{"formula": "Br1 Cl1 K2", "sg": "R-3m", "case": "biaxially strained by +1% in the (0001) plane, cell otherwise fixed", "xc": "AM05", "effective mass of electrons [m0]": 0.42}
{"formula": "Br2 Se1 Si1", "sg": "C2/m", "xc": "rev-vdW-DF2", "ΔEf [eV atom⁻¹]": -0.24}